Simulation summary

At the HSE06 on r2SCAN geometries level, a Zn atom (neighbours O at 1.89, 2.16, 2.19 and 2.29 Å; H at 1.63 Å; nearest metal In at 2.92 Å; 1.63 Å from the defect) at interstitial H (charge -1; as H on metal; nearest metals Zn at 1.6 Å, In at 2.0 Å, Zn at 3.2 Å, Zn at 3.3 Å and In at 3.7 Å) in amorphous InGaZnO4 with a low mass density of 5.53 g cm⁻³ (remark: such values missed their lab check; a learned potential made the glass; usually not the lowest form at this charge) shows a zinc-67 quadrupolar coupling C_Q of -26.6 MHz and an EFG asymmetry parameter η of 0.75.
At the r²SCAN level, a Zn atom (bonded to 4 O; 2.39 Å from the defect) at an O vacancy holding one H (charge +1; as H on metal; the missing O was bonded to 1 In and 3 Zn; nearest metals Zn at 1.9 Å, Zn at 2.0 Å, In at 2.3 Å, Zn at 2.4 Å and Zn at 3.1 Å) in a-In-Zn-O (cation ratio In:Zn = 1:3) (remark: such values missed their lab check; a learned potential made the glass) shows a zinc-67 quadrupolar coupling C_Q of 40.1 MHz and an EFG asymmetry parameter η of 0.64.
According to LAK on r2SCAN geometries, a Zn atom (bonded to 4 O; 3.52 Å from the defect) at an O vacancy holding two H (charge +2; as one H on metal and a hydroxyl; the missing O was bonded to 1 In, 1 Ga and 2 Zn; nearest metals In at 1.8 Å, Zn at 2.0 Å, Zn at 2.2 Å, Ga at 2.4 Å and Zn at 3.6 Å) in a-In–Ga–Zn–O with cation ratio In:Ga:Zn = 2:1:1 (remark: such values missed their lab check; a learned potential made the glass) has a zinc-67 quadrupolar coupling C_Q of 24.4 MHz.
At the r2SCAN with semicore states level, a Zn atom (bonded to 4 O at 1.91 to 2.02 Å) in amorphous In-Ga-Zn oxide (In:Ga:Zn = 1:1:4) (defect-free, quenched sample 1) (remark: such values missed their lab check; a learned potential made the glass) shows a zinc-67 quadrupolar coupling C_Q of 14.7 MHz.
At the r²SCAN level, a Zn atom (bonded to 4 O; 3.22 Å from the defect) at an O vacancy holding one H (charge -1; as H on metal; the missing O was bonded to 1 In, 1 Ga and 2 Zn; nearest metals In at 1.7 Å, In at 2.1 Å, Zn at 2.2 Å, Ga at 2.7 Å and Zn at 3.2 Å) in a-In–Ga–Zn–O with cation ratio In:Ga:Zn = 1:1:2 (remark: such values missed their lab check; a learned potential made the glass; metals trap two of the electrons, and in HSE06 such forms are almost never as stable as charge +1; includes a lasting rearrangement of the glass) shows a zinc-67 quadrupolar coupling C_Q of 13.8 MHz and an EFG asymmetry parameter η of 0.28.
According to r²SCAN, a Zn atom (bonded to 4 O; 3.64 Å from the defect) at an O vacancy (charge +2; the missing O was bonded to 1 In, 1 Ga and 1 Zn; nearest metals Zn at 2.1 Å, Ga at 2.7 Å, In at 2.9 Å, Zn at 3.4 Å and Ga at 3.5 Å) in a-In–Ga–Zn–O with cation ratio In:Ga:Zn = 1:2:1 (remark: such values missed their lab check; a learned potential made the glass; includes a lasting rearrangement of the glass) has a zinc-67 quadrupolar coupling C_Q of 19.6 MHz and an EFG asymmetry parameter η of 0.70.
According to r²SCAN, a Zn atom (bonded to 4 O at 1.95 to 2.05 Å) in a-In-Zn-O (cation ratio In:Zn = 1:5) (defect-free, quenched sample 2) (remark: such values missed their lab check; a learned potential made the glass) has a zinc-67 quadrupolar coupling C_Q of 21.7 MHz and an EFG asymmetry parameter η of 0.40.
At the r²SCAN level, a Zn atom (bonded to 4 O; 3.92 Å from the defect) at interstitial H (charge -1; as a hydroxyl; nearest metals Zn at 2.4 Å, Zn at 2.4 Å, Ga at 2.5 Å, Zn at 2.6 Å and Ga at 2.8 Å) in amorphous In-Ga-Zn oxide (In:Ga:Zn = 4:2:3) (remark: such values missed their lab check; a learned potential made the glass; it may ionize in a larger cell; metals trap two of the electrons, and in HSE06 such forms are almost never as stable as charge +1) shows a zinc-67 quadrupolar coupling C_Q of 19.8 MHz and an EFG asymmetry parameter η of 0.50.